Computed values

polar orthorhombic (Pca21) ZrO2 with Y on 12.5% of the cation sites and compensating vacancies on 3.12% of the O sites, with the dopants filling adjacent cation planes in turn, normal to the polar phase's b axis, stress-free, Zr28Y4O62 cell, single domain, axis 1 the long one and 3 along the polarization as counted from fluorite / DFT-PBEsol (remark: not checked against measurements; the polar phase is strongly distorted) / elastic tensor component C$_{11}$: 325 GPa / elastic tensor component C$_{22}$: 378 GPa / elastic tensor component C$_{33}$: 374 GPa / elastic tensor component C$_{23}$: 129 GPa / elastic tensor component C$_{13}$: 104 GPa / elastic tensor component C$_{12}$: 123 GPa
polar orthorhombic (Pca21) Hf$_{0.5}$Zr$_{0.5}$O$_{2}$ with Zn on 3.12% of the cation sites and compensating vacancies on 1.56% of the O sites, stress-free, one quasi-random Zr16Hf15ZnO63 cell, single domain, axis 1 the long one and 3 along the polarization as counted from fluorite / DFT-r2SCAN (remark: not checked against measurements) / elastic tensor component C$_{11}$: 347 GPa / elastic tensor component C$_{22}$: 384 GPa / elastic tensor component C$_{33}$: 387 GPa / elastic tensor component C$_{23}$: 127 GPa / elastic tensor component C$_{13}$: 104 GPa / elastic tensor component C$_{12}$: 132 GPa
polar orthorhombic (Pca21) Hf$_{0.5}$Zr$_{0.5}$O$_{2}$ with Sm on 12.5% of the cation sites and compensating vacancies on 3.12% of the O sites, stress-free, one quasi-random Hf14Zr14Sm4O62 cell, single domain, axis 1 the long one and 3 along the polarization as counted from fluorite / DFT-PBEsol (remark: not checked against measurements; the polar phase is strongly distorted) / elastic tensor component C$_{11}$: 318 GPa / elastic tensor component C$_{22}$: 393 GPa / elastic tensor component C$_{33}$: 370 GPa / elastic tensor component C$_{23}$: 136 GPa / elastic tensor component C$_{13}$: 96 GPa / elastic tensor component C$_{12}$: 126 GPa
polar orthorhombic (Pca21) Hf$_{0.5}$Zr$_{0.5}$O$_{2}$, (011) film at -3% biaxial strain, one quasi-random Hf16Zr16O64 cell, single domain, axis 1 the long one and 3 along the polarization as counted from fluorite / r2SCAN+rVV10 (remark: not checked against measurements) / elastic tensor component C$_{11}$: 471 GPa / elastic tensor component C$_{22}$: 452 GPa / elastic tensor component C$_{33}$: 410 GPa / elastic tensor component C$_{23}$: 152 GPa / elastic tensor component C$_{13}$: 153 GPa / elastic tensor component C$_{12}$: 199 GPa
wurtzite Al$_{0.75}$Sc$_{0.25}$N alloyed with Gd at 4.17% of the cation sites, stress-free, one quasi-random Al34Sc12Gd2N48 cell, single domain / DFT (LDA) (remark: not checked against measurements) / elastic tensor component C$_{11}$: 308 GPa / elastic tensor component C$_{12}$: 152 GPa / elastic tensor component C$_{13}$: 134 GPa / elastic tensor component C$_{33}$: 226 GPa / elastic tensor component C$_{44}$: 96 GPa
polar orthorhombic (Pca21) ZrO2 with Be on 3.12% of the cation sites and compensating vacancies on 1.56% of the O sites, (111) film at -2% biaxial strain, one quasi-random Zr31BeO63 cell, single domain, axis 1 the long one and 3 along the polarization as counted from fluorite / DFT-PBEsol (remark: not checked against measurements) / elastic tensor component C$_{11}$: 377 GPa / elastic tensor component C$_{22}$: 363 GPa / elastic tensor component C$_{33}$: 329 GPa / elastic tensor component C$_{23}$: 123 GPa / elastic tensor component C$_{13}$: 127 GPa / elastic tensor component C$_{12}$: 165 GPa
wurtzite Al$_{0.75}$Sc$_{0.25}$N:O with 6.25% anion-site substitution and 2.08% of cation sites vacant for charge compensation, (0001) film at -2% biaxial strain, one quasi-random Al35Sc12N45O3 cell, single domain / DFT-PBEsol (remark: not checked against measurements) / elastic tensor component C$_{11}$: 316 GPa / elastic tensor component C$_{12}$: 158 GPa / elastic tensor component C$_{13}$: 123 GPa / elastic tensor component C$_{33}$: 276 GPa / elastic tensor component C$_{44}$: 81 GPa
polar orthorhombic (Pca21) Hf0.5Zr0.5O2 with Ta on 6.25% of the cation sites and N on 3.12% of the anion sites, stress-free, one quasi-random Hf15Zr15Ta2O62N2 cell, single domain, axis 1 the long one and 3 along the polarization as counted from fluorite / DFT-PBEsol (remark: not checked against measurements) / elastic tensor component C$_{11}$: 380 GPa / elastic tensor component C$_{22}$: 393 GPa / elastic tensor component C$_{33}$: 386 GPa / elastic tensor component C$_{23}$: 132 GPa / elastic tensor component C$_{13}$: 116 GPa / elastic tensor component C$_{12}$: 148 GPa